- orthorhombic ordered In0.25Al0.75P0.75As0.25 (Pmm2, No. 25), C incorporated on the P sublattice (C_{P}) (site 3 of 3), 1 in 12: LAK (remark: doubtful: it includes the strain energy of another functional's geometry) energy of substitution 3.19 eV
- tetragonal ordered Ba0.5Ca0.5Au (P4/mmm, No. 123), Sr incorporated on the Ca sublattice (Sr_{Ca}), 1 in 8: PBEsol energy of substitution 0.17 eV
- orthorhombic GeGa2O4 (Ama2, No. 40), F incorporated on the O sublattice (F_{O}) (site 1 of 3), 1 in 24: mBEEF (remark: doubtful: it includes the strain energy of another functional's geometry) energy of substitution 1.50 eV
- cubic MgO2 (Pa-3, No. 205), Br incorporated on the O sublattice (Br_{O}), 1 in 32: LDA (remark: doubtful: it includes the strain energy of another functional's geometry) energy of substitution 3.87 eV
- rhombohedral Ca2Rh3Zn (R-3m, No. 166), Ga incorporated on the Zn sublattice (Ga_{Zn}), 1 in 4: PET-OMat-S (machine-learned potential) energy of substitution -0.68 eV
- hexagonal Hf3Rh2Al3 (P-62m, No. 189), Ge incorporated on the Al sublattice (Ge_{Al}), 1 in 9: r2SCAN energy of substitution -0.05 eV
- trigonal NbTi5C6 (P-3m1, No. 164), W incorporated on the Ti sublattice (W_{Ti}) (site 1 of 3), 1 in 20: r2SCAN+D3(BJ) (remark: doubtful: it includes the strain energy of another functional's geometry) energy of substitution 1.36 eV
- monoclinic SrAgBiSe3 (P21/m, No. 11), Hf incorporated on the Bi sublattice (Hf_{Bi}), 1 in 4: mBEEF (remark: doubtful: it includes the strain energy of another functional's geometry) energy of substitution -1.94 eV
- orthorhombic BiTaO4 (Pnc2, No. 30), Ga incorporated on the Bi sublattice (Ga_{Bi}), 1 in 4: r2SCAN+D3(BJ)-ATM energy of substitution -0.80 eV
- hexagonal BiPO4 (P3121, No. 152), Si incorporated on the P sublattice (Si_{P}), 1 in 6: r2SCAN+D3(BJ) energy of substitution 1.48 eV
- monoclinic ordered Sc0.5In0.5N (C2/c, No. 15), Si incorporated on the N sublattice (Si_{N}) (next to 3 In and 3 Sc), 1 in 16: SCAN+rVV10 (remark: doubtful: it includes the strain energy of another functional's geometry) energy of substitution 6.16 eV
- NbRu2Al (Fm-3m), Cd substituting for Al, 1 in 8: PET-OMAD-S (machine-learned potential) energy of substitution 2.33 eV
- MgSiO3 post-perovskite (Cmcm), Ag substituting for Si, 1 in 6: PBEsol energy of substitution 9.65 eV
- cinnabar (HgS) (P3221, No. 154), Se incorporated on the Hg sublattice (Se_{Hg}), 1 in 12: r2SCAN (remark: doubtful: it includes the strain energy of another functional's geometry) energy of substitution 1.60 eV
- trigonal Ag5In3 (P3m1, No. 156), Pt incorporated on the Ag sublattice (Pt_{Ag}) (site 3 of 5), 1 in 20: PBEsol (remark: doubtful) energy of substitution 0.20 eV
- hexagonal GeSb4Te7 (P-3m1, No. 164), Ti incorporated on the Ge sublattice (Ti_{Ge}), 1 in 4: vdW-DF (remark: doubtful: it includes the strain energy of another functional's geometry) energy of substitution -0.55 eV
- monoclinic Ca3Mg7Ag4 (C2/m, No. 12), Al incorporated on the Mg sublattice (Al_{Mg}) (site 2 of 4), 1 in 21: r2SCAN energy of substitution -0.05 eV
- tetragonal ordered Hf0.5Ti1.5CN (P4mm, No. 99), Mn incorporated on the Ti sublattice (Mn_{Ti}) (site 1 of 3), 1 in 12: PBEsol energy of substitution 3.67 eV
- rhombohedral AgNCO (R-3, No. 148), Ga incorporated on the Ag sublattice (Ga_{Ag}), 1 in 6: vdW-DF-cx (remark: doubtful: it includes the strain energy of another functional's geometry) energy of substitution 0.11 eV
- orthorhombic SrHfO3 (Pnma, No. 62), K incorporated on the Sr sublattice (K_{Sr}), 1 in 8: PBEsol energy of substitution 4.66 eV
- monoclinic Y2O3 (C2/m, No. 12), Sc incorporated on the Y sublattice (Sc_{Y}) (site 1 of 3), 1 in 18: PBEsol energy of substitution 0.47 eV
- tetragonal LaGa6Al (P4/mmm, No. 123), Ni incorporated on the Al sublattice (Ni_{Al}), 1 in 4: MACE-MPA-0 (machine-learned potential) energy of substitution -1.13 eV
- Y2FePt3Si4 (C222), La substituting for Y, 1 in 6: optB88-vdW (remark: doubtful: it includes the strain energy of another functional's geometry) energy of substitution 0.25 eV
- CoNi6Cu (P4/mmm), Zn substituting for Ni (next to 4 Co and 8 Ni), 1 in 24: r2SCAN energy of substitution -0.11 eV